DFT results

[SG4] intermetallic Ag₃Cu (P6₃/mmc): mean density of states in a window of roughly ±0.2 eV centred on E_F = 0.315 states/eV per atom
[PBEsol] LaNi₂GeSb (P4/nmm), (110)-oriented surface, film thickness 8.6 Å: mean density of states in a window of roughly ±0.2 eV centred on E_F = 0.694 states/eV per atom
[r2SCAN+SOC] LaRuNAs (P4/nmm), (100)-oriented surface, film thickness 8.1 Å: mean density of states in a window of roughly ±0.2 eV centred on E_F = 0.318 states/eV per atom
[HSE06] intermetallic CaMn₂Bi₂ (P2₁/m), (010)-oriented surface, film thickness 6.1 Å (remark: not the ground state): mean density of states in a window of roughly ±0.2 eV centred on E_F = 0.230 states/eV per atom, spin polarization ratio near the Fermi energy = 39.79 %, maximum site-projected spin moment = 4.344 μB
[r2SCAN] intermetallic Y₃PtIn₅ (P6̄2m), (101̄0)-oriented surface, film thickness 6.4 Å (remark: doubtful): mean density of states in a window of roughly ±0.2 eV centred on E_F = 0.844 states/eV per atom
[vdW-DF-cx] TiNb₃C₂P₂ (P3m1): mean density of states in a window of roughly ±0.2 eV centred on E_F = 0.276 states/eV per atom
[r2SCAN+rVV10] Fe3Ni (R-3m), (0001) surface, 4.0 Å film: mean density of states in a window of roughly ±0.2 eV centred on E_F = 0.642 states/eV per atom, spin polarization ratio near the Fermi energy = -57.56 %, maximum site-projected spin moment = 3.100 μB
[r2SCAN] Ru₃PtGeSi₃ (P4mm), (110)-oriented surface, film thickness 4.2 Å (remark: doubtful): mean density of states in a window of roughly ±0.2 eV centred on E_F = 0.503 states/eV per atom